Calculated properties

Crystal	Space group	Case	Functional	Remark	Result
LiH2AsOF6	Imma	neutral H vacancy, 44-atom cell	GGA-PBEsol	-	net spin moment of the cell 1 μB
In6AlPSb6	P1	lead substitutional on indium (PbIn) (site 3 of 3), site fraction 1/12	HSE06	doubtful	net spin moment of the cell 0.000 μB; largest spin moment on one atom 0.000 μB
CuI2O6	P21/m	neutral O vacancy (site 3 of 4), 36-atom cell	r²SCAN+rVV10	-	net spin moment of the cell 4 μB; largest spin moment on one atom 0.710 μB
thortveitite-type In2Ge2O7	-	copper substitutional on indium (CuIn), site fraction 1/6	GGA-PBEsol	-	net spin moment of the cell 2 μB; largest spin moment on one atom 0.932 μB
InAlB2N4	Pm	neutral B vacancy (site 1 of 2), 32-atom cell	TASK	-	net spin moment of the cell 3 μB; largest spin moment on one atom 0.297 μB
NbNi2	Fd-3m	titanium substitutional on niobium (TiNb), site fraction 1/8	OFR2	doubtful	net spin moment of the cell 9.029 μB; largest spin moment on one atom 0.536 μB
Ba3NiO4	R-3c	Cs substituting for Ba, 1 in 12	r²SCAN	-	net spin moment of the cell 9 μB; largest spin moment on one atom 1.516 μB
MgVI4	R-3m	barium substitutional on magnesium (Ba_Mg), site fraction 1/4	r²SCAN+D3(BJ)	-	net spin moment of the cell 12 μB; largest spin moment on one atom 2.845 μB